First-principles data

compound, symmetry, system, method, remark, result
reaction Ni(CH2CHCH2)(Cp)* → Ni(Cp)* + CH2CHCH2* on Al/Ni-terminated NiAl(110) precovered with 2.1 CH2CHCH2 per nm², -, surface cell area 0.94 nm², r2SCAN+rVV10//rev-vdW-DF2, the same calculation in rev-vdW-DF2 missed its lab check on clean surfaces' barriers; DFT didn't follow the whole path; the clean surface's value is doubtful, "transition-state destabilization relative to the clean surface, both energies referenced to the gas (positive = less stable) -0.30 eV"
amorphous SiO₂ surface bearing 4.1 OH groups per nm², -, "reaction Ru(chd)(CO)3 → Ru(chd)(CO)2* + CO (Ru(chd)(CO)3 = tricarbonyl(1,3-cyclohexadiene)ruthenium), 1.45 nm² supercell", optB88-vdW//r2SCAN+rVV10, not checked against measurements; one patch of a glass that a learned potential made; the slab has a lower form, reaction energy from the separated reactants to the adsorbed products 0.49 eV; net reaction energy with reactants and products at infinite separation 0.65 eV; desorption energy E_des of the gas-phase product 0.16 eV
gas-phase reaction InMe2(nPr) → InHMe2 + propene, -, -, transition-state theory on ωB97M-V//PBE0-D3(BJ), not checked against measurements, lg(k∞/s⁻¹) at T = 200 °C -3.6; lg(k∞/s⁻¹) at T = 300 °C -0.7; lg(k∞/s⁻¹) at T = 400 °C 1.3
the gas-phase reaction C2H6 → C2H5 + H, -, -, RPBE//PBE0-D3(BJ), not checked against measurements, ΔH_rxn at 298 K 395.8 kJ mol⁻¹
low-density amorphous InGaZnO₄ (5.24 g/cm³), -, "Zn atom (bonded to 3 O; to 4 O without the defect; 2.99 Å from the defect) at an O vacancy holding one H (charge -1; as H on metal; the missing O was bonded to 2 Ga and 1 Zn; nearest metals Ga at 1.7 Å, Ga at 1.8 Å, Zn at 3.1 Å, Zn at 3.3 Å and In at 3.4 Å)", r²SCAN, "such values missed their lab check; a learned potential made the glass; metals trap two of the electrons, and in HSE06 such forms are almost never as stable as charge +1", zinc-67 quadrupolar coupling C_Q 55.5 MHz; quadrupolar asymmetry parameter ηQ 0.20
gas-phase DI channel e⁻ + InBr₃(CO) → 2e⁻ + InBr₂(CO)⁺ + Br, -, -, B2GP-PLYP-D3(BJ)//ωB97X-D3(BJ), not checked against measurements, thermochemical threshold Eth(0 K) 10.69 eV
Al2Ti, Cmmm, "(101) top surface, current in that plane and perpendicular to [10-1], single crystal with fully diffuse surfaces, with the a axis shorter than b", r2SCAN + a Boltzmann size-effect model, not checked against measurements; its bulk resistivity comes from a calculation that missed its lab check, "ρ(295 K) of a square wire, w = h = 5 nm 68.6 uOhm cm; ρ(295 K) of a square wire, w = h = 10 nm 42.0 uOhm cm; ρ(295 K) of a square wire, w = h = 20 nm 28.7 uOhm cm"
the gas-phase dissociative ionization e⁻ + Si(NMe2)2(OMe) → Si(NMe2)(OMe) + NMe2⁺ + 2 e⁻, -, -, r2SCAN-D4//ωB97X-D3(BJ), "not checked against measurements; a ground state's spin is unsure; the ion is taken intact, though it has a lower isomer", thermochemical threshold Eth(0 K) 10.52 eV
β-Si₃N₄(0001) functionalized with NH₂ at 6.0/nm² and NH at 6.0/nm², -, "gain peak (mostly the symmetric C-H stretch of CH3 bonded to N) in the infrared difference spectrum (after less before, reacting groups only, field normal to the surface, 20 cm-1 line width) of the step N-H* + Hf(NEtMe)4 → N-Hf(NEtMe)3* + HNEtMe, cell area 1.5 nm²", r2SCAN+rVV10, not checked against measurements; the product may have lower forms, "gain in integrated IR intensity per cell, taken as that of one line of matching height 100 km/mol"
boron carbide (B₁₃C₂), -, structure optimized with r2SCAN, PBEsol + Boltzmann transport with a constant mean free path, not checked against measurements, "relative resistivity change in a transverse magnetic field (orbital effect, averaged over three axes, B times mean free path of 100 T nm) 0.76 %; relative resistivity change in a transverse magnetic field (orbital effect, averaged over three axes, B times mean free path of 1000 T nm) 28 %; longitudinal orbital MR (three-axis average, field × mean free path = 100 T nm) 0.46 %; longitudinal orbital MR (three-axis average, field × mean free path = 1000 T nm) 17 %"
clean cobalt (0001) surface, -, "ordered monolayer of the sulfonic acid C12H26O3S (R-SO3H → RSO3* + ½ H2, R = dodecyl), molecular coverage 3.17 nm⁻², 1 per periodic cell", rev-vdW-DF2, this kind of calculation missed its lab check; such changes were mostly too negative, work function shift ΔΦ on coating -0.12 eV
gaseous Sc(NH2)3, -, name: triamidoscandium, ωB97M-V without VV10//ωB97X-D3(BJ), not checked against measurements, mean static electronic polarizability volume α′ 9.92 Å3
pristine Mo(110), -, "tricarbonyl(cycloheptatriene)molybdenum adsorbed on a full inhibitor layer of 3-hexyne (bound by hexyne → C6H9* + ½ H2; 3.3 per nm²), less one molecule per cell,, 1.54 nm² supercell", optB88-vdW//r2SCAN+rVV10, not checked against measurements, ΔE_ads for the molecularly adsorbed state (negative = stable) -0.77 eV
"amorphous multicomponent oxide with In, Ga and Zn cations in a mole ratio of 1:2:1", -, "O atom (bonded to 2 Ga and 1 Zn at 1.85 to 2.04 Å), quenched structure 4, no defects", r²SCAN, such values missed their lab check; a learned potential made the glass, nuclear quadrupole coupling constant C_Q of ¹⁷O 4.46 MHz; quadrupolar asymmetry parameter ηQ 0.89
gaseous RhCl2Br, -, name: bromodichlororhodium, CCSD(T)//ωB97X-D3(BJ), "not checked against measurements; a ground state's spin is unsure; not a one-electron transition, so may not be a spectrum's first strong band", VDE of the anion 4.66 eV
"cubic SiC (3C, F-43m) with 3.7% of the silicon atoms replaced by aluminum (1.8×10²¹ cm⁻³)", -, "neutral dopants in a periodic supercell, undoped r2SCAN lattice parameters, without SOC", r²SCAN, the same calculation in HSE06 missed its lab check, "theoretical bandgap shift upon doping, measured between the host-like band edges -0.046 eV"